Formula, Case, Theory, Remark, Result
α-cristobalite SiO2(101) with 4.9 single silanols per nm², "reaction O-Sn(NMe2)3* + H2O → O-Sn(NMe2)2(OH)* + HNMe2 (co-reactant's ligand exchange; following O-H* + Sn(NMe2)4 → O-Sn(NMe2)3* + HNMe2; the grafted Sn is bonded to one O of the surface), 1.63 nm² cell", rev-vdW-DF2//r2SCAN+rVV10, r2SCAN+rVV10 missed its lab check on barriers; a barrierless path may exist; a lower path may exist, "E_a (relative to the adsorbed state) 0.22 eV; relative energy of the transition state (zero = separated reactants) -0.49 eV; E_a,rev (from adsorbed products) 0.24 eV; overall activation energy, largest rise from any state to a later one, with desorption included 0.68 eV"
dimerized Si(100)-(2×1) with one terminal Si-Cl bond per dimer atom, "etch step (*O)2(*SiCl)SiCl + HCl(g) → (*O)(*SiCl)SiCl2 + *OH (HCl breaking the Si-O back bond; O inserted in two of its back bonds), 1.18 nm² cell", HSE06-D3(BJ)//r2SCAN+rVV10 with a CCSD(T) cluster correction, r2SCAN+rVV10 missed its lab check on barriers, forward barrier from the adsorbed state 1.79 eV; transition state energy E_TS referenced to the free reactants 1.63 eV; backward barrier 1.17 eV; effective barrier (largest energy rise from an earlier to a later state along the pathway) 1.79 eV